{"compound": "C3H5AuIN", "space_group": "P2_1/m", "method": "DD-RSH-CAM", "calculated lowest direct band-gap energy E_dir [eV]": 5.833}
{"compound": "Si2GeC3", "space_group": "Cm", "system": "+1.6% biaxial strain in (100), no Poisson relaxation", "method": "HSE", "calculated lowest direct band-gap energy E_dir [eV]": 2.602}